Simulation summary

[SCAN+rVV10] (100) orthorhombic K2NaI3 surface in Immm, slab thickness = 4.8 Å (remark: doubtful: it includes the strain energy of another functional's geometry): surface energy γ = 0.21 J m⁻²
[GGA-PBEsol] (100) tetragonal Pd7InSb2 surface in I4/mmm, slab thickness = 8.0 Å: surface energy γ = 1.27 J m⁻²
[GGA-PBEsol] (10-10) hexagonal Hf3RhAu2Al3 surface in P-62m, slab thickness = 17.3 Å: surface energy γ = 2.10 J m⁻²
[GGA-PBEsol] Co5Ga4Al in P4/mmm, (101) surface, 11.1 Å film: surface energy γ = 2.61 J m⁻²
[GGA-PBEsol] (110) cubic MgAuIn surface in F-43m, slab thickness = 9.1 Å: surface energy γ = 0.87 J m⁻²
[r²SCAN] (110) tetragonal Fe4Ir surface in I4/m, slab thickness = 9.1 Å (remark: doubtful: it includes the strain energy of another functional's geometry): surface energy γ = 2.59 J m⁻²
[HSE] Sc3Rh2Pt in P4/mmm, (110) surface, 9.1 Å film (remark: doubtful: it includes the strain energy of another functional's geometry): surface energy γ = 1.55 J m⁻²
[BEEF-vdW] (100) tetragonal Ir3Rh surface in I4/mmm, slab thickness = 9.5 Å (remark: doubtful: it includes the strain energy of another functional's geometry): surface energy γ = 2.78 J m⁻²
[r²SCAN] Cd3S2Te in Imm2, (100) surface, 8.5 Å film: surface energy γ = 0.35 J m⁻²
[r²SCAN] FePt2Au in P4/mmm, (110) surface, 5.9 Å film: surface energy γ = 1.83 J m⁻²
[HSE] RhAl3S6 in R-3, (11-20) surface, 6.0 Å film: surface energy γ = 0.58 J m⁻²
[r²SCAN+D3(BJ)-ATM] (11-20) rhombohedral PtCu3 surface in R-3m, slab thickness = 6.6 Å: surface energy γ = 2.12 J m⁻²